Calculated properties

PBEsol, quasi-harmonic to first order gives B2 ScAg a direction-averaged linear CTE at 300 K from PBEsol of 13.9 ppm/K, an average αL (PBEsol, 300–1000 K) of 14.4 ppm/K and a Grüneisen γ (PBEsol, 300 K) of 1.78.